Computed values

monoclinic ZnAsP (C2, No. 5), with the lattice vectors of HgAsP by GGA-PBEsol (remark: doubtful) -> electronic density of states near the Fermi level (within about 0.2 eV) 0.328 states/eV per atom
Pd3SeS5 (R3), +1% biaxial strain in the (0001) plane by v2-sregTM -> electronic density of states near the Fermi level (within about 0.2 eV) 0.314 states/eV per atom
orthorhombic Zr2Co2Ni (Immm, No. 71), +1.6% (001) biaxial strain by TM -> electronic density of states near the Fermi level (within about 0.2 eV) 1.139 states/eV per atom
tetragonal BeSnGe2P4 (I-4, No. 82) by r²SCAN -> electronic density of states near the Fermi level (within about 0.2 eV) 0.466 states/eV per atom
tetragonal W3Mo2Ru5 (P4/mmm, No. 123), with the lattice vectors of Nb3Mo2Ru5 by HSE -> electronic density of states near the Fermi level (within about 0.2 eV) 0.877 states/eV per atom
rhombohedral Ba2Pd6GeAs (R-3m, No. 166) by optB86b-vdW -> electronic density of states near the Fermi level (within about 0.2 eV) 0.422 states/eV per atom
platinum, uniaxial [001] strain of -1.2% by HSE (remark: doubtful: the run may have ended in a false, metastable or unconverged electronic or spin state) -> electronic density of states near the Fermi level (within about 0.2 eV) 1.381 states/eV per atom, ⟨vF⟩ 6.635 10⁵ m/s
cubic Hg7Al (Fm-3m, No. 225) by WC -> electronic density of states near the Fermi level (within about 0.2 eV) 0.278 states/eV per atom
monoclinic PdNb2S6 (C2/m, No. 12), pressure: 2 GPa by r2SCAN+rVV10 -> electronic density of states near the Fermi level (within about 0.2 eV) 0.145 states/eV per atom
tetragonal Fe5Pt4Ni (P4/mmm, No. 123), uniaxial ε_[001] = +1.5%, ε⊥ = 0 by GGA-PBEsol -> electronic density of states near the Fermi level (within about 0.2 eV) 0.677 states/eV per atom, spin polarization near the Fermi level -40.92 %, maximum local spin moment 2.898 μB, axial stress under uniaxial loading (tensile positive) 4.827 GPa
tetragonal Sc2Bi2TeSe (P4mm, No. 99), -1% (100) biaxial strain by r2SCAN+rVV10 -> electronic density of states near the Fermi level (within about 0.2 eV) 0.143 states/eV per atom, E(ε) − E(0) 1.500 meV per atom, mean in-plane normal stress in the tension-positive convention -0.920 GPa
cubic Ti6PtIn (Pm-3, No. 200), pressure: 1.5 GPa by r²SCAN -> electronic density of states near the Fermi level (within about 0.2 eV) 1.057 states/eV per atom
cubic perovskite LaCuO3 by r²SCAN -> electronic density of states near the Fermi level (within about 0.2 eV) 0.220 states/eV per atom, Voigt–Reuss–Hill shear modulus 96.99 GPa, E_VRH 249.2 GPa, c11 339.0 GPa, c12 119.4 GPa, c44 89.28 GPa
trigonal Li3LuBi2 (P-3m1, No. 164) by PBEsol+SOC -> electronic density of states near the Fermi level (within about 0.2 eV) 0.146 states/eV per atom
trigonal Mn2FeCoNi2 (P3m1, No. 156), with the lattice vectors of Mn2FePtNi2 by SOGGA -> electronic density of states near the Fermi level (within about 0.2 eV) 1.179 states/eV per atom, spin polarization near the Fermi level -56.25 %, maximum local spin moment 3.291 μB
cubic yttrium monoselenide (Fm-3m, No. 225), with the lattice vectors of YPo by HSE -> electronic density of states near the Fermi level (within about 0.2 eV) 0.670 states/eV per atom, ⟨vF⟩ 7.040 10⁵ m/s
rhombohedral Sc4Ni3In (R-3m, No. 166) by r²SCAN -> electronic density of states near the Fermi level (within about 0.2 eV) 0.602 states/eV per atom, Voigt–Reuss–Hill shear modulus 40.18 GPa, E_VRH 106.6 GPa, c11 156.2 GPa, c12 85.72 GPa, c13 66.90 GPa
VRe (P21/m) by GGA-PBEsol -> electronic density of states near the Fermi level (within about 0.2 eV) 0.589 states/eV per atom, ⟨vF⟩ 5.334 10⁵ m/s, total-energy difference E − E_Imma 53.09 meV per atom
rhombohedral HfTa2VC3 (R3m, No. 160), under biaxial strain of +2% in the (0001) plane, other dimensions fixed by BEEF-vdW -> electronic density of states near the Fermi level (within about 0.2 eV) 0.762 states/eV per atom, E(ε) − E(0) 14.65 meV per atom, mean in-plane normal stress in the tension-positive convention 9.338 GPa
Pt5NiPdSi2 (I-4m2) by vdW-DF2 -> electronic density of states near the Fermi level (within about 0.2 eV) 0.662 states/eV per atom
rhombohedral Ca4Ag3Ge (R-3m, No. 166), uniaxial ε_[11-20] = +1.6%, ε⊥ = 0 by r²SCAN -> electronic density of states near the Fermi level (within about 0.2 eV) 0.423 states/eV per atom, E(ε) − E(0) 1.340 meV per atom, axial stress under uniaxial loading (tensile positive) 1.220 GPa
rhombohedral V4Cr (R-3m, No. 166), uniaxial ε_[0001] = -3%, ε⊥ = 0 by BEEF-vdW -> electronic density of states near the Fermi level (within about 0.2 eV) 1.474 states/eV per atom, E(ε) − E(0) 10.44 meV per atom, axial stress under uniaxial loading (tensile positive) -8.024 GPa
tetragonal HfAuGeSi (P4/nmm, No. 129), with the lattice vectors of HfCuGeSi by r²SCAN -> electronic density of states near the Fermi level (within about 0.2 eV) 0.347 states/eV per atom
tetragonal SCOC (I4/mmm, No. 139), uniaxial [110] strain of +3% by r²SCAN -> electronic density of states near the Fermi level (within about 0.2 eV) 0.129 states/eV per atom, E(ε) − E(0) 7.046 meV per atom, axial stress under uniaxial loading (tensile positive) 4.328 GPa
tetragonal Ti2MnIr2PdSn2 (P-4m2, No. 115) by GGA-PBEsol -> electronic density of states near the Fermi level (within about 0.2 eV) 0.459 states/eV per atom
tetragonal TaCo4Al3 (I4/mmm, No. 139) by r2SCAN+rVV10 -> electronic density of states near the Fermi level (within about 0.2 eV) 0.269 states/eV per atom, spin polarization near the Fermi level 47.38 %, maximum local spin moment 0.746 μB
cubic CaWF6 (Fm-3m, No. 225) by MS2 -> electronic density of states near the Fermi level (within about 0.2 eV) 1.875 states/eV per atom
orthorhombic Mo2CuCo5 (Amm2, No. 38) by LDA -> electronic density of states near the Fermi level (within about 0.2 eV) 0.798 states/eV per atom
orthorhombic La2Pt3Cd3 (Amm2, No. 38) by optB88-vdW -> electronic density of states near the Fermi level (within about 0.2 eV) 0.572 states/eV per atom
Zn3Al4Ga (R-3m) by r²SCAN -> electronic density of states near the Fermi level (within about 0.2 eV) 0.332 states/eV per atom
LiPd2 (Fd-3m) by LDA -> electronic density of states near the Fermi level (within about 0.2 eV) 0.442 states/eV per atom, Voigt–Reuss–Hill shear modulus 59.77 GPa, E_VRH 154.7 GPa, c11 178.7 GPa, c12 98.49 GPa, c44 78.12 GPa
trigonal VRu2WN4 (P3m1, No. 156) by GGA-PBEsol -> electronic density of states near the Fermi level (within about 0.2 eV) 0.695 states/eV per atom